First-principles data

Task: estimate the ωB97M-V//ωB97X-D3(BJ) result for dissociative electron attachment to gas-phase WO2(NH2) yielding WO(NH2)⁻ + O (remark: not checked against measurements; a ground state's spin is unsure).
Answer: thermochemical threshold E_th(0 K) 6.05 eV